First-principles data

Calculations on the etch step (*O)SiF3 + Cl2(g) → *OCl + SiClF3(g) (Cl2 breaking the last Si-O back bond; once the site has reacted with 1 HF) on α-quartz SiO2(0001) with 9.7 geminal silanols per nm² (1.44 nm² cell) with HSE06-D3(BJ)//r²SCAN+rVV10 yield a vacuum-referenced energy of the slab's lowest unoccupied state after reaction and desorption of any volatile product of -2.96 eV. Calculations on the etch step (*Si)3SiBr + HF(g) → (*Si)3SiF + HBr(g) (HF replacing Br) on Si(111) with a single bromine atom chemisorbed on each first-layer silicon atom (1.15 nm² cell) with HSE06-D3(BJ)//r²SCAN+rVV10 (remark: its k-points omit Γ, so the gap may be too wide) yield a vacuum-referenced energy of the slab's lowest unoccupied state after reaction and desorption of any volatile product of -4.38 eV. Calculations on the etch step (*Ge)2(*GeH)GeF + HF(g) + H2O(g) → (*Ge)(*GeH)GeF2 + *GeH + H2O(g) (HF breaking the Ge-Ge back bond, with H2O as the proton's relay) on (2×1)-reconstructed Ge(100) surface with each dimer atom capped by a single H (1.28 nm² cell) with HSE06-D3(BJ)//r²SCAN+rVV10 (remark: its k-points omit Γ, so the gap may be too wide) yield a vacuum-referenced energy of the slab's lowest unoccupied state after reaction and desorption of any volatile product of -3.89 eV. Calculations on the reaction N-SiH2(NEt2)* + N → N-SiH(NEt2)* + NH (hydrogen abstraction by a radical; following N-H* + SiH2(NEt2)2 → N-SiH2(NEt2)* + HNEt2; the grafted Si is bonded to one NH of the surface) on β-Si3N4(0001) with 6.0 NH2 and 6.0 NH per nm² (1.50 nm² cell) with HSE06-D3(BJ)//r²SCAN+rVV10 yield an E_LUMO − E_vac of the slab after reaction, with any gaseous byproduct removed of -1.54 eV.